{"compound": "trigonal Bi2BaO6", "space_group": "P-31m", "method": "SevenNet-0 (machine-learned potential)", "polycrystalline shear modulus in the Voigt-Reuss-Hill approximation [GPa]": 25.71, "Hill Young's modulus EH [GPa]": 67.06, "elastic tensor component C11 [GPa]": 135.1, "elastic tensor component C12 [GPa]": 69.30, "elastic tensor component C13 [GPa]": 38.22, "elastic tensor component C33 [GPa]": 47.65}
{"compound": "AgZnNO4", "space_group": "I-4", "method": "MACE-MPA-0 (machine-learned potential)", "remark": "doubtful: the cell is unstable against strain in DFT", "polycrystalline shear modulus in the Voigt-Reuss-Hill approximation [GPa]": 17.18, "Hill Young's modulus EH [GPa]": 48.10, "elastic tensor component C11 [GPa]": 112.2, "elastic tensor component C12 [GPa]": 72.43, "elastic tensor component C13 [GPa]": 66.43, "elastic tensor component C33 [GPa]": 93.51}
{"compound": "cubic IrTiP", "space_group": "F-43m", "method": "PET-OMAD-S (machine-learned potential)", "polycrystalline shear modulus in the Voigt-Reuss-Hill approximation [GPa]": 57.12, "Hill Young's modulus EH [GPa]": 155.4, "elastic tensor component C11 [GPa]": 230.1, "elastic tensor component C12 [GPa]": 162.1, "elastic tensor component C44 [GPa]": 80.86, "ν (Hill average)": 0.360}
{"compound": "monoclinic Sn4AsSbBr2", "space_group": "P2/m", "method": "DFT-PBEsol", "polycrystalline shear modulus in the Voigt-Reuss-Hill approximation [GPa]": 19.53, "Hill Young's modulus EH [GPa]": 50.68, "ν (Hill average)": 0.297, "polycrystalline P-wave velocity [km/s]": 3.375, "transverse acoustic velocity vT in polycrystalline form [km/s]": 1.812, "Debye temperature ΘD from the average sound velocity [K]": 196.1}
{"compound": "rhombohedral ordered HgS0.6Te0.4", "space_group": "R3m", "method": "DFT-PBEsol", "polycrystalline shear modulus in the Voigt-Reuss-Hill approximation [GPa]": 14.13, "Hill Young's modulus EH [GPa]": 38.73, "elastic tensor component C11 [GPa]": 73.17, "elastic tensor component C12 [GPa]": 38.87, "elastic tensor component C13 [GPa]": 35.57, "elastic tensor component C33 [GPa]": 81.92}
{"compound": "trigonal ZnHg2Mg3Te6", "space_group": "P3m1", "method": "PET-MAD-S 1.6 (machine-learned potential)", "polycrystalline shear modulus in the Voigt-Reuss-Hill approximation [GPa]": 13.50, "Hill Young's modulus EH [GPa]": 36.21, "elastic tensor component C11 [GPa]": 59.50, "elastic tensor component C12 [GPa]": 28.47, "elastic tensor component C13 [GPa]": 24.49, "elastic tensor component C33 [GPa]": 67.23}
{"compound": "monoclinic NbLaSe4", "space_group": "C2/c", "method": "DFT-PBEsol", "polycrystalline shear modulus in the Voigt-Reuss-Hill approximation [GPa]": 21.52, "Hill Young's modulus EH [GPa]": 57.77, "ν (Hill average)": 0.342, "polycrystalline P-wave velocity [km/s]": 3.898, "transverse acoustic velocity vT in polycrystalline form [km/s]": 1.911, "Debye temperature ΘD from the average sound velocity [K]": 216.5}
{"compound": "monoclinic Nb2PbO6", "space_group": "C2/m", "method": "MACE-MPA-0 (machine-learned potential)", "polycrystalline shear modulus in the Voigt-Reuss-Hill approximation [GPa]": 37.51, "Hill Young's modulus EH [GPa]": 98.94, "ν (Hill average)": 0.319, "polycrystalline P-wave velocity [km/s]": 4.933, "transverse acoustic velocity vT in polycrystalline form [km/s]": 2.543, "Debye temperature ΘD from the average sound velocity [K]": 339.6, "experimental value": "Nb2PbO6 (phase not stated): Young's modulus 29 GPa (ceramic, poled); Nb2PbO6 (Amm2): longitudinal speed of sound 3300 m/s (poled piezoelectric ceramic)"}